Computed values

We ran hybrid DFT (HSE06) on polar Pca2₁ Hf0.5Zr0.5O2 containing Ba on 6.25% of cation sites together with compensating O-site vacancies on 3.12% of O sites (stress-free, one Hf15Zr15Ba2O62 SQS, monodomain, 1 = long axis, 3 = polarization direction with fluorite as the nonpolar reference) (remark: not checked against measurements) and found that its piezoelectric modulus e33 is -1.40 C/m2, its piezoelectric modulus e31 is -1.89 C/m2, its piezoelectric modulus e32 is -2.04 C/m2, its piezoelectric modulus e15 is -0.52 C/m2 and its piezoelectric modulus e24 is 0.38 C/m2.

When a germanium substitutional paired with an interstitial nitrogen atom (Ge_Si–N_i) in Si (charge 0, spin 1/2, about Cs symmetry, nucleus: N with 3 Si at 1.73 to 1.77 Å, part of the defect, 1.73 Å from the atom with the most spin) is calculated with r2SCAN on HSE06 geometries (remark: rough, as it's sensitive to the k-mesh; in a test radical the isotropic part was over 25% off the all-electron value), the isotropic ¹⁴N hfcc is 7.52 MHz and the dipolar hyperfine coupling T of ¹⁴N (A∥ = A_iso + 2T) is 0.96 MHz.

When Ge on Al's site next to a vacancy of O in alpha-Al2O3 (R-3c) (in its lowest form at each charge) is calculated with hybrid DFT (HSE06) (remark: not checked against measurements), the relaxation volume ΔV_rel of the -1 charge state, Fermi energy at the valence band edge is 9.3 Å³, the relaxation volume in charge state -1 with the Fermi level at the conduction band minimum is 1.1 Å³, the dE_f/dε_∥ ((001) biaxial strain, tension positive, charge state -1, EF = E_VBM) is -359 meV/%, the strain sensitivity of the defect formation energy under [100] uniaxial tensile stress, signed minimum over orientations (q = -1, Fermi level at VBM) is -130 meV/% and the strain coefficient of the formation energy (tension positive) for uniaxial loading along [100] with free lateral relaxation, most positive over orientations, charge -1, Fermi level at EV is -117 meV/%.

When H interstitial in 2:1:1 (In:Ga:Zn) amorphous In-Ga-Zn oxide (simulation cell of 171 atoms, sample ID 8) is calculated with DD-PBE0 (remark: a learned potential made the glass; not checked against measurements), the E_CBM − ε(+1/-1) for the lowest-energy site at each q (hydride only at q = -1) is -0.80 eV and the trap depth below EC of the (+1/-1) level, with the energetically preferred site taken for each charge is -0.32 eV.

We ran binary-encounter-Bethe (BEB) theory on Hartree-Fock orbitals with an ωB97M-V threshold on gaseous FeF3 (name: iron trifluoride) (remark: not checked against measurements; Hartree-Fock's electronic state may differ from DFT's) and found that its total ionization cross section at an incident electron energy of 15 eV is 0.0698 Å², its total ionization cross section at an incident electron energy of 20 eV is 0.620 Å², its total ionization cross section at an incident electron energy of 30 eV is 2.29 Å², its total ionization cross section at an incident electron energy of 50 eV is 4.22 Å², its total ionization cross section at an incident electron energy of 70 eV is 5.11 Å² and its total ionization cross section at an incident electron energy of 100 eV is 5.61 Å².

When Al (Fm-3m, No. 225) ((111)[11-2] shear superimposed on a constant hydrostatic tensile stress of 2 GPa, other stress components relaxed, stress and strain relative to the hydrostatic state) is calculated with RPBE, the true (Cauchy) shear stress when sheared by 1.4% is 0.32 GPa, the true (Cauchy) shear stress when sheared by 3.5% is 0.77 GPa, the true (Cauchy) shear stress when sheared by 7% is 1.50 GPa, the true (Cauchy) shear stress when sheared by 10.5% is 2.02 GPa and the true (Cauchy) shear stress when sheared by 14% is 2.39 GPa.

When SiH4 adsorbed on amine-functionalized monoclinic HfO2(001) with bridging NH2 and bridging OH at 3.8 and 3.8 per nm², respectively (molecularly adsorbed at 0.95 per nm²) is calculated with RPBE-D3//r2SCAN+rVV10 (remark: not checked against measurements; the surface is metastable, as it has a lower form), the adsorbate binding energy Eb (more negative = stronger binding) is -0.33 eV.

When pentane-2,4-dionate on the Mo(321) surface (1.11 nm² cell, acac: acetylacetonate) is calculated with rev-vdW-DF2 (remark: not checked against measurements), the average formation energy per adsorbate at a coverage of 0.9 nm⁻², relative to gas-phase CH4, H2O and H2 is 1.90 eV, the average formation energy per adsorbate at a coverage of 1.8 nm⁻², relative to gas-phase CH4, H2O and H2 is 1.87 eV, the average formation energy per adsorbate at a coverage of 2.7 nm⁻², relative to gas-phase CH4, H2O and H2 is 2.18 eV and the average formation energy per adsorbate at a coverage of 3.6 nm⁻², relative to gas-phase CH4, H2O and H2 is 2.51 eV.